WC-type MoP(0001) on rhombohedral GeSb2Te4(0001) by r2SCAN+rVV10 => minimum distance across the interface d_min 2.67 Å, interface dipole (ID) -0.14 eV
orthorhombic Nb2C(100) on trigonal MgAl2C2(10-11) by r2SCAN+rVV10 => minimum distance across the interface d_min 1.98 Å, interface dipole (ID) 0.32 eV
fcc Pb(100) on cubic RuGe(100) by r2SCAN+rVV10 => minimum distance across the interface d_min 2.74 Å, interface dipole (ID) -0.94 eV
rhombohedral Bi(01-12) on palmierite-type Ba3P2O8(0001) by r2SCAN+rVV10 => minimum distance across the interface d_min 3.66 Å, interface dipole (ID) 0.73 eV
rhombohedral PdCoO2(0001) on monoclinic As2Te3(100) by r2SCAN+rVV10 => minimum distance across the interface d_min 2.33 Å, interface dipole (ID) 0.02 eV
Fd-3m LaRu2(111) on Pnma BaCl2(001) by r2SCAN+rVV10 => minimum distance across the interface d_min 2.49 Å, interface dipole (ID) 0.43 eV
CsCl-type TmTl(100) on monoclinic AlGa3N4(010) [wurtzite (11-20)] by r2SCAN+rVV10 => minimum distance across the interface d_min 2.11 Å, interface dipole (ID) -0.88 eV
monoclinic TaSb2(001) on half-Heusler TaRuSb(110) by r2SCAN+rVV10 => minimum distance across the interface d_min 2.63 Å, interface dipole (ID) -0.30 eV